First-principles data

According to GGA-PBEsol, a Br_Cl center (site 2 of 2) in PbCaNa2Cl6 [R3, #146] (1 in every 18 substituted) has a substitution energy of 0.35 eV.
According to r2SCAN+D4, an Al_B center (3-fold site) in alpha-LaB3O6 (1 in every 12 substituted) has a substitution energy of -0.95 eV.
According to MACE-MPA-0 (machine-learned potential), a Hf_Ti center in tetragonal TiZn2O4 (1 in every 4 substituted) has a substitution energy of -1.15 eV.
At the r2SCAN+rVV10 level, Sc substituting for Ta in TaIrSi [Pnma] (1 in 8) shows a substitution energy of -0.88 eV.
According to GGA-PBEsol, La substituting for Sc (14-fold site) in Sc3VRu4 [P4/mmm] (1 in 12) (remark: doubtful) has a substitution energy of 1.78 eV.
At the revTPSS level, Zr substituting for Ca in CaRhGe3 [I4mm] (1 in 5) (remark: doubtful: it includes the strain energy of another functional's geometry) shows a substitution energy of 0.72 eV.
At the optB88-vdW level, a Re_Ta center in β-TaLi3O4 (1 in every 4 substituted) (remark: doubtful: it includes the strain energy of another functional's geometry) shows a substitution energy of 6.09 eV.
At the SCAN level, a Te_Cl center in InNa3Cl6 [R-3, #148] (1 in every 18 substituted) (remark: doubtful: it includes the strain energy of another functional's geometry) shows a substitution energy of 3.27 eV.
According to r2SCAN+D3(BJ), Cu substituting for Zn in ZnAl2Se3Te [P1] (1 in 5) (remark: doubtful: it includes the strain energy of another functional's geometry) has a substitution energy of 1.69 eV.
At the mBEEF level, a N_O center (2-fold site) in VMgO3 [Cmcm, #63] (1 in every 24 substituted) (remark: doubtful: it includes the strain energy of another functional's geometry) shows a substitution energy of 3.72 eV.
According to r2SCAN+SOC, Lu substituting for Sc in Sc2TiB6 [P-31m] (1 in 12) has a substitution energy of 0.62 eV.
At the r²SCAN level, a Pb_Ge center in Sc2GeTe4 [C2/m, #12] (1 in every 5 substituted) shows a substitution energy of -0.87 eV.
According to HSE, a Hg_Al center in Al2Au8Mg [P-1, #2] (1 in every 6 substituted) has a substitution energy of 1.30 eV.
According to r²SCAN, a N_C center (next to 6 Ti) in Mo2Ti2C3 [R-3m, #166] (1 in every 12 substituted) has a substitution energy of -2.20 eV.
At the HSE level, Zn substituting for Ti in AlB2-type TiB2 [P6/mmm] (1 in 8) (remark: doubtful: it includes the strain energy of another functional's geometry) shows a substitution energy of 5.41 eV.
According to r²SCAN, a Pt_Ni center in Zn2NiSc3 [C2/m, #12] (1 in every 4 substituted) has a substitution energy of -1.91 eV.